{"compound": "KCl", "system": "O incorporated on the Cl sublattice, with 25% oxygen", "method": "HSE06 hybrid DFT", "total spin moment m_s of the cell [μB]": 1, "max. atomic spin moment m_s [μB]": 0.973}
{"compound": "monoclinic In5AsSb4", "space_group": "Cm", "system": "neutral Sb vacancy defect (site 1 of 4), periodic cell with 30 atoms", "method": "HSE06 hybrid DFT", "calculated width of the largest electronic gap close to E_F [eV]": 0.363, "calculated HOMO-LUMO gap [eV]": 0.000}
{"compound": "orthorhombic Fe5As", "space_group": "Cmmm", "method": "r2SCAN meta-GGA", "remark": "doubtful: it relaxed to a cell whose proportions differ from the given one's by over 8%; without LO-TO splitting", "ω_max(Γ) [cm-1]": 290}
{"compound": "rhombohedral Cu3Al2", "space_group": "R-3m", "system": "(10-11) facet, 4.7 Å thick film", "method": "EAM (force field)", "surface formation energy [J m⁻²]": 1.32}
{"compound": "AlBP2", "space_group": "Pmn21", "method": "HSE06 hybrid DFT", "calculated band-gap energy [eV]": 1.19}
{"compound": "tetragonal Sc4PS4", "space_group": "I4/m", "system": "(110) facet, 11.5 Å thick film", "method": "DFT (PBEsol)", "surface formation energy [J m⁻²]": 1.12}
{"compound": "D022 NbAl3", "space_group": "I4/mmm", "system": "In substituting for Al (site 2 of 2), 3.7% In", "method": "r2SCAN meta-GGA", "density of states within about 0.4 eV of the Fermi energy [states/eV per atom]": 0.163}
{"compound": "rhombohedral Mg2RhBiO6", "space_group": "R3", "system": "Co incorporated on the Rh sublattice, substituted fraction x = 1/4", "method": "r2SCANh", "calculated HOMO-LUMO gap [eV]": 1.356}
{"compound": "hexagonal BaCu2Al", "space_group": "P6_3/mmc", "system": "(10-10) facet, 11.1 Å thick film", "method": "HSEsol", "calculated band-gap energy [eV]": 0.00}
{"compound": "Sb6S4Te5", "space_group": "Cm", "method": "PET-MAD-S 1.6+D3(BJ) (machine-learned potential)", "bulk elastic modulus [GPa]": 28}
{"compound": "Cd3ZnSSe3", "space_group": "Pm", "system": "neutral Se vacancy (site 1 of 3), 32-atom cell, from the pure elements", "method": "DFT (PBEsol)", "defect formation enthalpy ΔH_f [eV]": 2.15}
{"compound": "Zr2TaS6", "space_group": "C2/m", "system": "sheet, 1 layer", "method": "rVV10", "cleaving energy [J m⁻²]": 0.41}
{"compound": "cubic CaF2", "space_group": "Fm-3m", "measured": "shear modulus = 42 GPa (polycrystal), Young's modulus = 111 GPa (polycrystal, coarse-grained), C11 = 164.4 GPa (single crystal, 293 K, ultrasonic), C12 = 44.8 GPa (fluorite, single crystal, 298 K), C44 = 33.4 GPa (fluorite, single crystal)", "method": "DFT (PBEsol)", "harmonic mean of the directional hole effective masses [m_0]": 1.906, "G_H [GPa]": 42.11, "modulus of elasticity (Hill average) [GPa]": 108.8, "C11 [GPa]": 166.7, "C12 [GPa]": 47.52, "C44 [GPa]": 33.28}
{"compound": "monoclinic Pd7Al3", "space_group": "C2/m", "system": "(110) facet, 15.4 Å thick film", "method": "HSE06 hybrid DFT", "vacuum work function [eV]": 4.55}
{"compound": "InGa2AlP4", "space_group": "P3m1", "system": "Sn substituting for In, 1 in 4", "method": "r2SCAN meta-GGA", "lattice constant a [Å]": 3.938, "cell parameter along the c axis [Å]": 12.95, "average of the 4 shortest interatomic distances from the doping site [Å]": 2.531, "volumetric strain based on volume per atom [%]": 0.414}
{"compound": "hexagonal ScNi6Ge4", "space_group": "P-6m2", "system": "Sn incorporated on the Ge sublattice (9-fold site), substituted fraction x = 1/12", "method": "PET-MAD-S 1.6 (machine-learned potential)", "ΔE_sub [eV]": 1.14}
{"compound": "Ti2MnTe6", "system": "As incorporated on the Te sublattice (next to 2 Mn and 1 Ti) in a sheet, substituted fraction x = 1/18", "method": "DFT (PBEsol)", "density of states within about 0.4 eV of the Fermi energy [states/eV per atom]": 0.512, "max. atomic spin moment m_s [μB]": 2.687}
{"compound": "kyanite (Al2SiO5)", "space_group": "P-1", "system": "In incorporated on the Si sublattice (site 1 of 2), substituted fraction x = 1/4", "measured": "undoped Al2SiO5 (kyanite, P-1): band gap = 9.4 eV (300 K, normal-incidence specular reflectance)", "method": "HSE06 hybrid DFT", "calculated width of the largest electronic gap close to E_F [eV]": 3.943, "calculated HOMO-LUMO gap [eV]": 2.180, "total spin moment m_s of the cell [μB]": 1, "max. atomic spin moment m_s [μB]": 0.483}
{"compound": "zircon-type YbVO4", "system": "(110) facet, 7.4 Å thick film", "method": "DFT (PBEsol)", "mean NN distance [Å]": 1.794, "distance between the top and bottom atomic planes of the slab [Å]": 6.931, "minimum nearest-neighbour distance [Å]": 1.697}
{"compound": "tetragonal Ti5In2Bi", "space_group": "I4/mmm", "system": "(100) facet, 4.2 Å thick film", "method": "DFT-LDA", "density of states within about 0.2 eV of the Fermi energy [states/eV per atom]": 1.299}
{"compound": "hexagonal ScTi3In3", "space_group": "P6_3/m", "system": "(0001) facet, 4.7 Å thick film", "method": "DFT (PBEsol)", "vacuum work function [eV]": 4.20}
{"compound": "orthorhombic YAgSe2", "space_group": "P2_12_12_1", "system": "(001) facet, 20.4 Å thick film", "method": "HSE03", "calculated band-gap energy [eV]": 1.96}
{"compound": "orthorhombic CaCuAl", "space_group": "Pnma", "system": "(100) facet, 14.0 Å thick film", "method": "WC", "vacuum work function [eV]": 3.47}
{"compound": "monoclinic Pd4Au3Sn2", "space_group": "C2/m", "system": "(010) facet, 4.1 Å thick film", "method": "r2SCAN+D3(BJ)", "remark": "doubtful", "density of states within about 0.2 eV of the Fermi energy [states/eV per atom]": 0.430}
{"compound": "Mg5Zr4", "system": "(101)-oriented film, ~8 Å thick ({103} of the parent tetragonal lattice), outermost Mg replaced by In", "method": "DFT (PBEsol)", "mean NN distance [Å]": 2.936, "out-of-plane distance between the outermost atoms [Å]": 5.479, "minimum distance d_min from a substitution site to any atom in the rest of the slab [Å]": 2.929}
{"compound": "hexagonal Nb4NiInC2", "space_group": "P-6m2", "system": "Co incorporated on the Ni sublattice, substituted fraction x = 1/4", "method": "DFT (PBEsol)", "density of states within about 0.4 eV of the Fermi energy [states/eV per atom]": 0.514}
{"compound": "cubic Zr3InC", "space_group": "Pm-3m", "system": "neutral interstitial B atom, periodic cell with 40 atoms", "method": "HSE06 hybrid DFT", "density of states within about 0.4 eV of the Fermi energy [states/eV per atom]": 0.383}
{"compound": "orthorhombic Ca2TiPd3Sb4", "space_group": "C222", "system": "Sn incorporated on the Sb sublattice (site 1 of 3), substituted fraction x = 1/12", "method": "DFT (PBEsol)", "ΔE_sub [eV]": -0.22}
{"compound": "trigonal MoCrC", "space_group": "P3m1", "method": "HSE06 hybrid DFT", "density of states within about 0.2 eV of the Fermi energy [states/eV per atom]": 0.457, "Fermi-surface average of v_F [10⁵ m/s]": 5.881}
{"compound": "orthorhombic Cu2HgSiS2Se2", "space_group": "Fmm2", "method": "r2SCAN meta-GGA", "electron effective mass [m_0]": 0.14}
{"compound": "tetragonal MgCd4O5", "space_group": "I-4", "method": "DFT (PBEsol)", "remark": "doubtful: the gap is so narrow that the bands may be inverted", "electron effective mass [m_0]": 0.06}
{"compound": "trigonal Rh2Au3Zn4", "space_group": "P-3m1", "system": "(0001) facet, 8.2 Å thick film", "method": "r2SCAN+SOC", "vacuum work function [eV]": 4.74}